Relaxed structures from a DFT study of O2 adsorbed on Ru(0001) precovered with 1.9 (MeCp) per nm²

They can include metastable forms and reference structures, such as a clean host or a free molecule. Learned potentials proposed many of the starting structures, and made any amorphous part.

A slab (C18H21O2Ru100), relaxed in rev-vdW-DF2 with the first 50 atoms held:
141
Lattice="13.5531 0 0 -6.7765 11.7373 0 0 0 22.5" pbc="T T F"
Ru 0 1.565 6
Ru 2.711 1.565 6
Ru 5.421 1.565 6
Ru 8.132 1.565 6
Ru 10.842 1.565 6
Ru -1.355 3.912 6
Ru 1.355 3.912 6
Ru 4.066 3.912 6
Ru 6.777 3.912 6
Ru 9.487 3.912 6
Ru -2.711 6.26 6
Ru 0 6.26 6
Ru 2.711 6.26 6
Ru 5.421 6.26 6
Ru 8.132 6.26 6
Ru -4.066 8.607 6
Ru -1.355 8.607 6
Ru 1.355 8.607 6
Ru 4.066 8.607 6
Ru 6.776 8.607 6
Ru -5.421 10.955 6
Ru -2.711 10.955 6
Ru 0 10.955 6
Ru 2.711 10.955 6
Ru 5.421 10.955 6
Ru 1.355 0.782 8.138
Ru 4.066 0.782 8.138
Ru 6.777 0.782 8.138
Ru 9.487 0.782 8.138
Ru 12.198 0.782 8.138
Ru 0 3.13 8.138
Ru 2.711 3.13 8.138
Ru 5.421 3.13 8.138
Ru 8.132 3.13 8.138
Ru 10.843 3.13 8.138
Ru -1.355 5.477 8.138
Ru 1.355 5.477 8.138
Ru 4.066 5.477 8.138
Ru 6.777 5.477 8.138
Ru 9.487 5.477 8.138
Ru -2.711 7.825 8.138
Ru 0 7.825 8.138
Ru 2.711 7.825 8.138
Ru 5.421 7.825 8.138
Ru 8.132 7.825 8.138
Ru -4.066 10.172 8.138
Ru -1.355 10.172 8.138
Ru 1.355 10.172 8.138
Ru 4.066 10.172 8.138
Ru 6.777 10.172 8.138
Ru -0.008 1.564 10.267
Ru 2.699 1.561 10.27
Ru 5.42 1.563 10.26
Ru 8.137 1.569 10.28
Ru 10.848 1.563 10.268
Ru -1.352 3.907 10.268
Ru 1.349 3.912 10.284
Ru 4.062 3.917 10.271
Ru 6.772 3.918 10.269
Ru 9.499 3.915 10.266
Ru -2.713 6.248 10.271
Ru 0.004 6.259 10.275
Ru 2.716 6.259 10.259
Ru 5.42 6.254 10.279
Ru 8.126 6.262 10.267
Ru -4.069 8.615 10.274
Ru -1.352 8.616 10.27
Ru 1.364 8.611 10.257
Ru 4.077 8.613 10.26
Ru 6.771 8.609 10.278
Ru -5.424 10.962 10.272
Ru -2.716 10.951 10.257
Ru 0.007 10.955 10.276
Ru 2.716 10.957 10.283
Ru 5.412 10.953 10.278
Ru 1.305 0.814 12.337
Ru 6.813 0.771 12.32
Ru 9.494 0.767 12.325
Ru 12.225 0.806 12.325
Ru 2.746 3.14 12.321
Ru 5.393 3.151 12.314
Ru 4.056 5.423 12.334
Ru 6.764 5.472 12.337
Ru -2.652 7.762 12.338
Ru 2.678 7.814 12.331
Ru 8.144 7.837 12.323
Ru 1.336 10.178 12.319
Ru 6.789 10.184 12.319
Ru 4.065 0.819 12.351
Ru 0.003 3.148 12.4
Ru 8.111 3.12 12.372
Ru 10.811 3.106 12.435
Ru 1.371 5.404 12.396
Ru 9.469 5.476 12.364
Ru 5.443 7.825 12.373
Ru -0.044 7.867 12.376
Ru -4.066 10.154 12.385
Ru -1.358 10.21 12.409
Ru 4.06 10.165 12.45
Ru -1.279 5.53 12.487
O 0.092 4.627 13.765
O -1.329 7.141 13.774
C 8.245 4.344 14.419
C 4.068 7.32 14.417
C -3.831 11.56 14.443
C 4.172 0.618 14.489
C 9.973 2.764 14.547
C 8.506 2.925 14.5
C 10.569 4.067 14.534
C 9.504 5.096 14.498
C 2.843 8.1 14.459
C 5.209 8.208 14.505
C 3.255 9.512 14.542
C -2.04 10.045 14.537
C -3.513 10.151 14.51
C -1.505 11.373 14.492
C 4.687 9.591 14.602
H 7.293 4.789 14.74
H 4.106 6.261 14.697
H 1.981 0.241 14.752
H -0.501 11.632 14.84
H -1.986 4.28 14.919
H 1.932 7.728 14.932
H -1.514 9.176 14.934
H 2.601 10.29 14.943
H 10.456 1.886 14.977
H 7.821 2.216 14.966
H 6.133 7.919 15.012
H -4.158 9.422 15.002
H 6.502 10.699 15.032
H 3.375 2.523 15.145
H 5.147 2.473 15.051
H 8.759 7.011 15.171
H 5.013 11.64 15.246
C 4.254 1.879 15.313
H -3.019 6.835 15.28
C 9.578 6.307 15.399
C 5.451 10.639 15.366
H 4.305 1.635 16.392
H 5.457 10.384 16.443
H 9.478 5.998 16.457

A slab (C18H21O2Ru100), relaxed in rev-vdW-DF2 with the first 50 atoms held:
141
Lattice="13.5531 0 0 -6.7765 11.7373 0 0 0 22.5" pbc="T T F"
Ru 0 1.565 6
Ru 2.711 1.565 6
Ru 5.421 1.565 6
Ru 8.132 1.565 6
Ru 10.842 1.565 6
Ru -1.355 3.912 6
Ru 1.355 3.912 6
Ru 4.066 3.912 6
Ru 6.777 3.912 6
Ru 9.487 3.912 6
Ru -2.711 6.26 6
Ru 0 6.26 6
Ru 2.711 6.26 6
Ru 5.421 6.26 6
Ru 8.132 6.26 6
Ru -4.066 8.607 6
Ru -1.355 8.607 6
Ru 1.355 8.607 6
Ru 4.066 8.607 6
Ru 6.776 8.607 6
Ru -5.421 10.955 6
Ru -2.711 10.955 6
Ru 0 10.955 6
Ru 2.711 10.955 6
Ru 5.421 10.955 6
Ru 1.355 0.782 8.138
Ru 4.066 0.782 8.138
Ru 6.777 0.782 8.138
Ru 9.487 0.782 8.138
Ru 12.198 0.782 8.138
Ru 0 3.13 8.138
Ru 2.711 3.13 8.138
Ru 5.421 3.13 8.138
Ru 8.132 3.13 8.138
Ru 10.843 3.13 8.138
Ru -1.355 5.477 8.138
Ru 1.355 5.477 8.138
Ru 4.066 5.477 8.138
Ru 6.777 5.477 8.138
Ru 9.487 5.477 8.138
Ru -2.711 7.825 8.138
Ru 0 7.825 8.138
Ru 2.711 7.825 8.138
Ru 5.421 7.825 8.138
Ru 8.132 7.825 8.138
Ru -4.066 10.172 8.138
Ru -1.355 10.172 8.138
Ru 1.355 10.172 8.138
Ru 4.066 10.172 8.138
Ru 6.777 10.172 8.138
Ru 0.006 1.56 10.27
Ru 2.705 1.563 10.259
Ru 5.421 1.567 10.261
Ru 8.136 1.558 10.268
Ru 10.841 1.567 10.276
Ru -1.362 3.919 10.265
Ru 1.366 3.91 10.271
Ru 4.07 3.915 10.276
Ru 6.782 3.906 10.281
Ru 9.49 3.921 10.265
Ru -2.71 6.267 10.265
Ru 0.008 6.262 10.277
Ru 2.716 6.255 10.253
Ru 5.42 6.255 10.284
Ru 8.137 6.259 10.272
Ru -4.07 8.605 10.27
Ru -1.358 8.602 10.283
Ru 1.366 8.605 10.264
Ru 4.071 8.617 10.257
Ru 6.766 8.605 10.283
Ru -5.416 10.948 10.276
Ru -2.72 10.947 10.269
Ru 0.005 10.951 10.272
Ru 2.716 10.955 10.281
Ru 5.421 10.958 10.266
Ru 6.784 0.758 12.316
Ru 9.476 0.761 12.329
Ru 12.206 0.788 12.322
Ru -0.023 3.203 12.336
Ru 5.431 3.166 12.322
Ru 4.047 5.449 12.335
Ru 6.766 5.468 12.32
Ru 2.683 7.825 12.35
Ru 8.166 7.843 12.322
Ru -4.068 10.116 12.343
Ru -1.326 10.195 12.318
Ru 1.308 10.187 12.317
Ru 6.786 10.188 12.325
Ru 1.337 0.792 12.379
Ru 4.101 0.758 12.352
Ru 2.746 3.107 12.418
Ru 8.13 3.112 12.419
Ru 10.828 3.108 12.362
Ru 1.361 5.409 12.387
Ru 9.439 5.472 12.395
Ru -2.685 7.821 12.403
Ru 5.431 7.815 12.359
Ru -0.048 7.878 12.392
Ru 4.064 10.181 12.434
Ru -1.262 5.52 12.484
O 0.092 4.644 13.78
O -1.358 7.158 13.767
C 2.697 0.274 14.435
C 3.988 7.33 14.411
C 3.989 0.954 14.491
C 1.621 1.24 14.504
C 3.669 2.394 14.5
C 2.249 2.576 14.543
C 9.087 2.652 14.492
C 10.494 3.106 14.507
C 8.213 3.792 14.538
C 10.431 4.565 14.503
C 9.06 5.007 14.523
C 5.246 8.066 14.498
C 2.863 8.239 14.477
C 4.861 9.494 14.52
C 3.428 9.603 14.533
H 3.915 6.276 14.712
H -4.192 10.963 14.738
H -2.293 5.187 14.841
H 8.802 1.662 14.86
H 4.387 3.139 14.854
H 1.746 3.458 14.94
H 5.527 10.255 14.932
H 6.083 0.901 15.047
H 0.673 1.027 14.999
H 11.596 1.313 15.027
H 7.217 3.772 14.984
H 8.764 5.937 15.008
H 1.919 7.973 14.957
H 2.888 10.44 14.975
H 7.334 8.058 15.088
H -1.511 11.064 15.136
H -1.038 2.836 15.221
H 6.523 6.473 15.187
C 5.131 0.406 15.309
C 11.524 2.373 15.333
C 6.385 7.555 15.342
H 4.946 0.565 16.389
H 11.248 2.398 16.404
H 6.182 7.724 16.416

A slab (C18H21O2Ru100), relaxed in rev-vdW-DF2 with the first 50 atoms held:
141
Lattice="13.5531 0 0 -6.7765 11.7373 0 0 0 22.5" pbc="T T F"
Ru 0 1.565 6
Ru 2.711 1.565 6
Ru 5.421 1.565 6
Ru 8.132 1.565 6
Ru 10.842 1.565 6
Ru -1.355 3.912 6
Ru 1.355 3.912 6
Ru 4.066 3.912 6
Ru 6.777 3.912 6
Ru 9.487 3.912 6
Ru -2.711 6.26 6
Ru 0 6.26 6
Ru 2.711 6.26 6
Ru 5.421 6.26 6
Ru 8.132 6.26 6
Ru -4.066 8.607 6
Ru -1.355 8.607 6
Ru 1.355 8.607 6
Ru 4.066 8.607 6
Ru 6.776 8.607 6
Ru -5.421 10.955 6
Ru -2.711 10.955 6
Ru 0 10.955 6
Ru 2.711 10.955 6
Ru 5.421 10.955 6
Ru 1.355 0.782 8.138
Ru 4.066 0.782 8.138
Ru 6.777 0.782 8.138
Ru 9.487 0.782 8.138
Ru 12.198 0.782 8.138
Ru 0 3.13 8.138
Ru 2.711 3.13 8.138
Ru 5.421 3.13 8.138
Ru 8.132 3.13 8.138
Ru 10.843 3.13 8.138
Ru -1.355 5.477 8.138
Ru 1.355 5.477 8.138
Ru 4.066 5.477 8.138
Ru 6.777 5.477 8.138
Ru 9.487 5.477 8.138
Ru -2.711 7.825 8.138
Ru 0 7.825 8.138
Ru 2.711 7.825 8.138
Ru 5.421 7.825 8.138
Ru 8.132 7.825 8.138
Ru -4.066 10.172 8.138
Ru -1.355 10.172 8.138
Ru 1.355 10.172 8.138
Ru 4.066 10.172 8.138
Ru 6.777 10.172 8.138
Ru -0.002 1.567 10.264
Ru 2.7 1.566 10.255
Ru 5.435 1.571 10.267
Ru 8.127 1.568 10.282
Ru 10.847 1.576 10.265
Ru -1.356 3.913 10.265
Ru 1.356 3.907 10.281
Ru 4.067 3.912 10.281
Ru 6.772 3.917 10.271
Ru 9.492 3.908 10.261
Ru -2.71 6.258 10.265
Ru 0.007 6.252 10.274
Ru 2.71 6.271 10.262
Ru 5.419 6.271 10.289
Ru 8.135 6.263 10.27
Ru -4.069 8.61 10.263
Ru -1.359 8.616 10.287
Ru 1.362 8.62 10.269
Ru 4.07 8.603 10.256
Ru 6.779 8.613 10.275
Ru 2.706 10.944 10.293
Ru -5.418 10.96 10.286
Ru -2.711 10.95 10.283
Ru 0.007 10.956 10.254
Ru 5.426 10.956 10.268
Ru 9.529 0.798 12.309
Ru 12.199 0.785 12.316
Ru -0.03 3.145 12.32
Ru 5.445 3.128 12.327
Ru 1.391 5.462 12.322
Ru 4.065 5.468 12.318
Ru 6.745 5.47 12.326
Ru 8.155 7.837 12.327
Ru -4.046 10.103 12.322
Ru 6.803 10.175 12.335
Ru 1.338 0.779 12.433
Ru 4.031 0.791 12.367
Ru 6.774 0.832 12.377
Ru 2.699 3.145 12.362
Ru 8.115 3.115 12.414
Ru 10.844 3.115 12.411
Ru -1.303 5.518 12.38
Ru 9.456 5.483 12.353
Ru -0.04 7.745 12.369
Ru 2.694 7.834 12.416
Ru 5.431 7.815 12.402
Ru -2.659 7.851 12.402
Ru -1.399 10.177 12.39
Ru 1.349 10.158 12.373
Ru 4.064 10.189 12.355
O -0.023 10.993 13.61
O -1.351 7.046 13.764
C 3.841 2.037 14.444
C 2.079 0.493 14.543
C 3.551 0.626 14.499
C 1.515 1.812 14.515
C 2.6 2.816 14.497
C 8.728 2.886 14.538
C 10.206 2.963 14.536
C 8.228 4.233 14.473
C 10.562 4.356 14.486
C 9.353 5.19 14.486
C 3.38 7.582 14.544
C 4.858 7.642 14.524
C 2.884 8.927 14.497
C 5.223 9.037 14.451
C 4.014 9.875 14.482
H 4.799 2.462 14.761
H 7.234 4.52 14.83
H -2.032 4.744 14.833
H 6.192 9.417 14.794
H 0.522 2.055 14.902
H 1.898 9.212 14.871
H -2.549 11.632 14.943
H 8.179 2.057 14.987
H 10.829 2.213 15.022
H 2.825 6.763 14.997
H 5.481 6.888 15.008
H -5.194 11.363 14.979
H 11.614 0.026 15.139
H 1.628 4.652 15.127
H 8.387 7.035 15.089
H 3.053 11.694 15.148
H 3.411 4.67 15.232
H -3.39 7.056 15.232
C 3.97 11.113 15.343
C 2.516 4.042 15.369
C 9.271 6.426 15.351
H 2.457 3.759 16.438
H 9.184 6.142 16.418
H 3.983 10.846 16.417

A slab (C18H21O2Ru100), relaxed in rev-vdW-DF2 with the first 50 atoms held:
141
Lattice="13.5531 0 0 -6.7765 11.7373 0 0 0 22.5" pbc="T T F"
Ru 0 1.565 6
Ru 2.711 1.565 6
Ru 5.421 1.565 6
Ru 8.132 1.565 6
Ru 10.842 1.565 6
Ru -1.355 3.912 6
Ru 1.355 3.912 6
Ru 4.066 3.912 6
Ru 6.777 3.912 6
Ru 9.487 3.912 6
Ru -2.711 6.26 6
Ru 0 6.26 6
Ru 2.711 6.26 6
Ru 5.421 6.26 6
Ru 8.132 6.26 6
Ru -4.066 8.607 6
Ru -1.355 8.607 6
Ru 1.355 8.607 6
Ru 4.066 8.607 6
Ru 6.776 8.607 6
Ru -5.421 10.955 6
Ru -2.711 10.955 6
Ru 0 10.955 6
Ru 2.711 10.955 6
Ru 5.421 10.955 6
Ru 1.355 0.782 8.138
Ru 4.066 0.782 8.138
Ru 6.777 0.782 8.138
Ru 9.487 0.782 8.138
Ru 12.198 0.782 8.138
Ru 0 3.13 8.138
Ru 2.711 3.13 8.138
Ru 5.421 3.13 8.138
Ru 8.132 3.13 8.138
Ru 10.843 3.13 8.138
Ru -1.355 5.477 8.138
Ru 1.355 5.477 8.138
Ru 4.066 5.477 8.138
Ru 6.777 5.477 8.138
Ru 9.487 5.477 8.138
Ru -2.711 7.825 8.138
Ru 0 7.825 8.138
Ru 2.711 7.825 8.138
Ru 5.421 7.825 8.138
Ru 8.132 7.825 8.138
Ru -4.066 10.172 8.138
Ru -1.355 10.172 8.138
Ru 1.355 10.172 8.138
Ru 4.066 10.172 8.138
Ru 6.777 10.172 8.138
Ru 0.002 1.556 10.273
Ru 2.704 1.56 10.257
Ru 5.424 1.567 10.257
Ru 8.138 1.557 10.268
Ru 10.843 1.56 10.267
Ru -1.367 3.916 10.271
Ru 1.365 3.907 10.271
Ru 4.073 3.912 10.275
Ru 6.784 3.91 10.278
Ru 9.495 3.923 10.268
Ru -2.713 6.267 10.269
Ru 0.006 6.262 10.277
Ru 2.718 6.261 10.262
Ru 5.429 6.258 10.285
Ru 8.132 6.264 10.264
Ru -4.072 8.602 10.268
Ru -1.36 8.6 10.284
Ru 1.364 8.608 10.263
Ru 4.075 8.615 10.262
Ru 6.765 8.599 10.287
Ru -5.418 10.948 10.274
Ru 0.003 10.95 10.271
Ru -2.719 10.95 10.27
Ru 2.708 10.957 10.274
Ru 5.419 10.954 10.27
Ru 6.784 0.749 12.314
Ru 4.099 0.757 12.345
Ru 9.479 0.769 12.332
Ru 12.213 0.786 12.324
Ru -0.027 3.202 12.338
Ru 5.439 3.15 12.32
Ru 4.061 5.45 12.328
Ru 6.783 5.481 12.319
Ru 2.687 7.815 12.329
Ru 8.166 7.839 12.327
Ru -4.071 10.115 12.334
Ru -1.331 10.195 12.318
Ru 1.31 10.197 12.324
Ru 6.791 10.181 12.319
Ru 1.344 0.781 12.408
Ru 2.734 3.102 12.388
Ru 8.118 3.111 12.381
Ru 10.83 3.119 12.367
Ru 1.356 5.417 12.374
Ru 9.449 5.465 12.431
Ru -2.687 7.818 12.403
Ru 5.425 7.824 12.41
Ru -0.049 7.876 12.396
Ru 4.067 10.188 12.409
Ru -1.266 5.513 12.487
O 0.103 4.654 13.776
O -1.36 7.15 13.766
C 9.205 2.654 14.437
C 2.539 0.319 14.477
C 3.908 0.851 14.482
C 1.592 1.399 14.534
C 3.752 2.312 14.451
C 2.358 2.662 14.518
C 10.495 3.355 14.5
C 8.119 3.601 14.508
C 10.151 4.796 14.528
C 8.726 4.948 14.545
H 3.872 5.262 14.497
C 2.941 8.055 14.465
C 3.173 9.506 14.473
C 4.587 9.754 14.539
C 4.257 7.423 14.56
C 5.265 8.44 14.571
H 9.106 1.612 14.767
H 4.561 2.978 14.773
H 2.412 10.215 14.809
H -4.458 11.038 14.811
H 1.968 3.588 14.945
H -2.71 5.549 14.911
H 0.609 1.318 14.997
H 7.157 3.374 14.97
H 8.22 5.816 14.97
H 2.071 7.616 14.961
H 6.248 8.296 15.025
H 5.026 10.647 14.982
H 5.976 0.64 15.091
C 4.421 6.035 15.098
H -1.722 10.86 15.113
H 11.76 1.746 15.195
H 5.476 5.736 15.165
C 4.987 0.205 15.314
H -1.037 3.365 15.282
C 11.575 2.813 15.408
H 3.958 5.97 16.101
H 4.782 0.343 16.393
H 11.258 2.9 16.466

A slab (C18H21O2Ru100), relaxed in rev-vdW-DF2 with the first 50 atoms held:
141
Lattice="13.5531 0 0 -6.7765 11.7373 0 0 0 25" pbc="T T F"
Ru 0 1.565 6
Ru 2.711 1.565 6
Ru 5.421 1.565 6
Ru 8.132 1.565 6
Ru 10.842 1.565 6
Ru -1.355 3.912 6
Ru 1.355 3.912 6
Ru 4.066 3.912 6
Ru 6.777 3.912 6
Ru 9.487 3.912 6
Ru -2.711 6.26 6
Ru 0 6.26 6
Ru 2.711 6.26 6
Ru 5.421 6.26 6
Ru 8.132 6.26 6
Ru -4.066 8.607 6
Ru -1.355 8.607 6
Ru 1.355 8.607 6
Ru 4.066 8.607 6
Ru 6.776 8.607 6
Ru -5.421 10.955 6
Ru -2.711 10.955 6
Ru 0 10.955 6
Ru 2.711 10.955 6
Ru 5.421 10.955 6
Ru 1.355 0.782 8.138
Ru 4.066 0.782 8.138
Ru 6.777 0.782 8.138
Ru 9.487 0.782 8.138
Ru 12.198 0.782 8.138
Ru 0 3.13 8.138
Ru 2.711 3.13 8.138
Ru 5.421 3.13 8.138
Ru 8.132 3.13 8.138
Ru 10.843 3.13 8.138
Ru -1.355 5.477 8.138
Ru 1.355 5.477 8.138
Ru 4.066 5.477 8.138
Ru 6.777 5.477 8.138
Ru 9.487 5.477 8.138
Ru -2.711 7.825 8.138
Ru 0 7.825 8.138
Ru 2.711 7.825 8.138
Ru 5.421 7.825 8.138
Ru 8.132 7.825 8.138
Ru -4.066 10.172 8.138
Ru -1.355 10.172 8.138
Ru 1.355 10.172 8.138
Ru 4.066 10.172 8.138
Ru 6.777 10.172 8.138
Ru -0.005 1.564 10.269
Ru 2.699 1.56 10.27
Ru 5.422 1.563 10.261
Ru 8.132 1.571 10.28
Ru 10.844 1.571 10.273
Ru -1.348 3.91 10.265
Ru 1.351 3.912 10.284
Ru 4.064 3.92 10.271
Ru 6.772 3.917 10.268
Ru 9.496 3.911 10.265
Ru -2.709 6.25 10.267
Ru 0.006 6.262 10.276
Ru 2.716 6.269 10.262
Ru 5.425 6.262 10.279
Ru 8.129 6.26 10.274
Ru -4.069 8.615 10.272
Ru -1.353 8.616 10.269
Ru 1.353 8.615 10.254
Ru 4.077 8.607 10.255
Ru 6.777 8.605 10.269
Ru 5.413 10.947 10.282
Ru -5.425 10.961 10.274
Ru -2.717 10.95 10.258
Ru 0.005 10.957 10.277
Ru 2.707 10.956 10.284
Ru 1.304 0.808 12.34
Ru 6.812 0.773 12.321
Ru 9.477 0.776 12.321
Ru 12.231 0.802 12.322
Ru 2.749 3.138 12.32
Ru 5.401 3.149 12.316
Ru 4.06 5.431 12.318
Ru 6.753 5.475 12.33
Ru -2.654 7.763 12.336
Ru 2.694 7.798 12.342
Ru 8.139 7.83 12.323
Ru 1.324 10.17 12.336
Ru 6.797 10.168 12.323
Ru 4.065 0.818 12.351
Ru 0.011 3.147 12.403
Ru 8.119 3.129 12.413
Ru 10.814 3.097 12.401
Ru 1.38 5.41 12.392
Ru 9.459 5.478 12.358
Ru 5.426 7.817 12.435
Ru -0.056 7.858 12.381
Ru -4.067 10.152 12.385
Ru -1.357 10.208 12.411
Ru 4.066 10.183 12.364
Ru -1.27 5.53 12.485
O 0.106 4.626 13.764
O -1.347 7.139 13.78
C 2.923 9.191 14.404
C -3.838 11.561 14.441
C 4.162 0.621 14.49
C 8.715 2.875 14.535
C 10.194 2.958 14.53
C 8.21 4.221 14.48
C 10.544 4.351 14.505
C 9.335 5.178 14.5
C 4.557 7.517 14.529
C 3.101 7.754 14.469
C 5.223 8.79 14.527
C 4.211 9.871 14.501
C -2.046 10.048 14.539
C -3.519 10.152 14.509
C -1.514 11.378 14.493
H 1.97 0.238 14.748
H 1.987 9.683 14.703
H 7.215 4.503 14.837
H -2.045 4.728 14.849
H -0.51 11.641 14.84
H 2.376 7.093 14.949
H -1.519 9.18 14.938
H 8.171 2.045 14.987
H 10.829 2.211 15.006
H 4.982 6.609 14.957
H 6.214 8.951 14.956
H -4.165 9.424 15.001
H 3.371 2.532 15.135
H 5.145 2.469 15.052
H 8.373 7.038 15.05
H 5.284 11.663 15.097
H 10.285 0.041 15.214
H -3.398 7.041 15.222
C 4.244 1.883 15.31
C 9.25 6.429 15.34
C 4.368 11.104 15.355
H 4.287 1.643 16.389
H 9.143 6.168 16.41
H 4.418 10.834 16.427

A slab (C18H21O2Ru100), relaxed in rev-vdW-DF2 with the first 50 atoms held:
141
Lattice="13.5531 0 0 -6.7765 11.7373 0 0 0 25" pbc="T T F"
Ru 0 1.565 6
Ru 2.711 1.565 6
Ru 5.421 1.565 6
Ru 8.132 1.565 6
Ru 10.842 1.565 6
Ru -1.355 3.912 6
Ru 1.355 3.912 6
Ru 4.066 3.912 6
Ru 6.777 3.912 6
Ru 9.487 3.912 6
Ru -2.711 6.26 6
Ru 0 6.26 6
Ru 2.711 6.26 6
Ru 5.421 6.26 6
Ru 8.132 6.26 6
Ru -4.066 8.607 6
Ru -1.355 8.607 6
Ru 1.355 8.607 6
Ru 4.066 8.607 6
Ru 6.776 8.607 6
Ru -5.421 10.955 6
Ru -2.711 10.955 6
Ru 0 10.955 6
Ru 2.711 10.955 6
Ru 5.421 10.955 6
Ru 1.355 0.782 8.138
Ru 4.066 0.782 8.138
Ru 6.777 0.782 8.138
Ru 9.487 0.782 8.138
Ru 12.198 0.782 8.138
Ru 0 3.13 8.138
Ru 2.711 3.13 8.138
Ru 5.421 3.13 8.138
Ru 8.132 3.13 8.138
Ru 10.843 3.13 8.138
Ru -1.355 5.477 8.138
Ru 1.355 5.477 8.138
Ru 4.066 5.477 8.138
Ru 6.777 5.477 8.138
Ru 9.487 5.477 8.138
Ru -2.711 7.825 8.138
Ru 0 7.825 8.138
Ru 2.711 7.825 8.138
Ru 5.421 7.825 8.138
Ru 8.132 7.825 8.138
Ru -4.066 10.172 8.138
Ru -1.355 10.172 8.138
Ru 1.355 10.172 8.138
Ru 4.066 10.172 8.138
Ru 6.777 10.172 8.138
Ru 0.006 1.56 10.273
Ru 2.706 1.563 10.258
Ru 5.42 1.565 10.26
Ru 8.136 1.558 10.269
Ru 10.84 1.562 10.269
Ru -1.367 3.916 10.271
Ru 1.366 3.911 10.272
Ru 4.07 3.918 10.275
Ru 6.782 3.911 10.281
Ru 9.494 3.924 10.267
Ru -2.714 6.266 10.268
Ru 0.003 6.262 10.275
Ru 2.718 6.266 10.256
Ru 5.427 6.262 10.283
Ru 8.131 6.267 10.267
Ru -4.072 8.601 10.268
Ru -1.36 8.6 10.282
Ru 1.357 8.612 10.26
Ru 4.077 8.614 10.259
Ru 6.77 8.6 10.279
Ru -5.415 10.947 10.273
Ru -2.719 10.946 10.269
Ru 5.42 10.95 10.277
Ru 0.001 10.951 10.271
Ru 2.705 10.955 10.279
Ru 6.78 0.75 12.313
Ru 9.478 0.769 12.338
Ru 12.214 0.788 12.323
Ru -0.024 3.205 12.338
Ru 5.429 3.165 12.321
Ru 4.06 5.456 12.319
Ru 6.767 5.487 12.324
Ru 2.688 7.801 12.333
Ru 8.167 7.835 12.326
Ru -4.063 10.114 12.34
Ru -1.326 10.192 12.318
Ru 1.3 10.19 12.334
Ru 6.796 10.172 12.319
Ru 1.339 0.792 12.378
Ru 4.101 0.757 12.353
Ru 2.747 3.105 12.416
Ru 8.116 3.114 12.374
Ru 10.831 3.117 12.363
Ru 1.374 5.416 12.381
Ru 9.447 5.463 12.434
Ru -2.688 7.814 12.401
Ru 5.413 7.82 12.449
Ru -0.058 7.871 12.394
Ru 4.08 10.19 12.372
Ru -1.269 5.513 12.486
O 0.101 4.66 13.772
O -1.363 7.147 13.767
C 2.697 0.279 14.436
C 9.233 2.617 14.422
C 2.948 9.236 14.416
C 3.99 0.957 14.491
C 1.623 1.246 14.504
C 3.673 2.398 14.498
C 2.252 2.582 14.54
C 10.522 3.319 14.498
C 8.145 3.564 14.503
C 10.177 4.759 14.533
C 8.752 4.91 14.548
C 4.458 7.451 14.543
C 3.025 7.787 14.461
C 4.283 9.794 14.502
C 5.231 8.659 14.6
H 9.134 1.572 14.744
H 2.045 9.791 14.696
H -4.189 10.968 14.742
H 4.389 3.145 14.854
H 1.751 3.465 14.937
H -2.684 5.512 14.913
H 4.814 6.5 14.947
H 2.253 7.176 14.934
H 6.088 0.887 15.044
H 0.673 1.037 14.999
H 7.185 3.336 14.968
H 8.244 5.772 14.981
H 7.091 9.694 15.02
H 4.484 10.739 15.013
H -1.525 11.061 15.146
H 11.801 1.706 15.157
H 7.174 7.935 15.243
C 5.13 0.406 15.311
H -1.008 3.326 15.273
C 11.607 2.767 15.392
C 6.521 8.812 15.36
H 4.949 0.576 16.39
H 6.304 8.949 16.436
H 11.294 2.83 16.451
